Simulation summary

compound & space group & case & theory & calculated bandgap energy [eV] \\
\hline
TiRu$_2$AgAl$_2$ & Cmmm, orthorhombic & - & HSE06 & 0.0 \\
CdMg$_6$S$_7$ & R3m, rhombohedral & - & HISS & 3.9 \\
Ga$_2$SiSe & I-42d, tetragonal & ε$_{biax}$ = -1% in the (100) plane & GGA-PBEsol & 1.0 \\
PbSn$_4$S$_5$ & R-3m, rhombohedral & - & HSE06 & 0.0 \\